DFT results

- MnNb2B2 (space group P4/mbm, #127): r2SCAN ΔEf -0.64 eV atom⁻¹
- Au2RuY3 (space group P4/mmm, #123): r2SCAN ΔEf -0.75 eV atom⁻¹
- AlAsO4 (space group Cmmm): r2SCAN ΔEf -2.16 eV atom⁻¹; vs observed: AlAsO4 (P3121): formation enthalpy -1431.1 kJ/mol (298.15 K)
- Am5LiSe8 (space group I-4, #82): r2SCAN ΔEf -1.76 eV atom⁻¹
- AgTe3I (space group Pmna): r²SCAN+rVV10 ΔEf -0.12 eV atom⁻¹
- Al2Pt2Y (space group P4/nmm, #129): r2SCAN ΔEf -1.21 eV atom⁻¹
- ScAgBaSe2S (space group Cmcm, #63): r2SCAN ΔEf -1.70 eV atom⁻¹
- MnCo2Te6 (space group C2/m, #12): r²SCAN+rVV10 ΔEf -0.22 eV atom⁻¹
- Co2NaRb3Br8 (space group P-3m1, #164): r²SCAN+U+rVV10 ΔEf -1.39 eV atom⁻¹
- Rb2CsBAs2 (space group C2/c, #15): r²SCAN+rVV10 ΔEf -0.52 eV atom⁻¹
- Al7RhLa2 (space group P-4m2, #115): r2SCAN ΔEf -0.55 eV atom⁻¹
- CuKSeBr6 (space group C2, #5): r²SCAN+rVV10 ΔEf -0.56 eV atom⁻¹